* the reaction RhCl(CO)2* + Al* → Rh(CO)2* + AlCl* on Rh(211) precovered with 5.6 Al per nm², 1.07 nm² cell: RPBE//rev-vdW-DF2 ΔΔE_TS (covered − clean, each vs. gas phase) 0.76 eV